DFT results

Calculations on a Zn atom (bonded to 4 O; 3.70 Å from the defect) at an O vacancy (charge +2; the missing O was bonded to 1 In, 1 Ga and 2 Zn; nearest metals Zn at 2.2 Å, In at 2.5 Å, Ga at 2.7 Å, Zn at 3.0 Å and In at 3.5 Å) in a-InGaZnO4 cooled at a rate of 3 × 10¹² K/s with r²SCAN (remark: not checked against measurements; a learned potential made the glass; includes a lasting rearrangement of the glass; without the cell's charged background, about 0.2 eV higher per unit of positive charge; with the core hole its sign may differ) yield an initial-state ΔBE(Zn 1s) vs. the Zn mean in the defect-free film of 0.25 eV and a change in the atom's initial-state Zn 1s binding energy on introducing the defect of 0.11 eV.
Calculations on a Zn atom (bonded to 4 O and 1 H; to 4 O without the defect; 2.23 Å from the defect) at an O vacancy holding one H (charge -1; as H on metal; the missing O was bonded to 1 In and 3 Zn; nearest metals Zn at 1.6 Å, Zn at 1.8 Å, In at 2.0 Å, Zn at 2.1 Å and Zn at 3.5 Å) in amorphous oxide with a metal composition of In:Ga:Zn = 1:1:4 with r²SCAN (remark: not checked against measurements; a learned potential made the glass; it may ionize in a larger cell; metals trap two of the electrons, and in HSE06 such forms are almost never as stable as charge +1; without the cell's charged background, about 0.2 eV higher per unit of positive charge; with the core hole its sign may differ) yield an initial-state ΔBE(Zn 1s) vs. the Zn mean in the defect-free film of 0.41 eV and a change in the atom's initial-state Zn 1s binding energy on introducing the defect of -0.03 eV.